First-principles data

perovskite BaZrO3 with 6 Zr replaced by Sn in a supercell of 8 formula units, one quasi-random cell, stress-free, space group P4/mmm / PBEsol (remark: not checked against measurements; its symmetry isn't settled; a negative frequency is imaginary) / minimum Γ-point optical phonon wavenumber (40-atom cell, without LO/TO splitting) -17 cm^-1 / maximum optical phonon frequency at Γ (40-atom cell, LO–TO splitting neglected) 783 cm^-1
(100) face of germanium in the 2×1 reconstruction, with each dimer passivated by one OH and one H and OH confined to one side of the row, etch step (*Ge)2(*GeH)Ge(OH) + HF(g) + HF(g) → (*Ge)2GeF(OH) + *GeH2 + HF(g) (HF breaking the Ge-Ge dimer bond, with a second HF as the proton's relay), at the Ge that starts bonded to O at 1.80, Ge at 2.44, Ge at 2.45 and Ge at 2.51 Å, whose 2.51 Å bond breaks, 1.28 nm² cell / r²SCAN+rVV10 (remark: this method missed its lab check on barriers; the relay never takes the proton) / activation barrier relative to the adsorbed reactants 1.75 eV / TS energy relative to isolated reactants 0.05 eV / reverse barrier from an intermediate 1.52 eV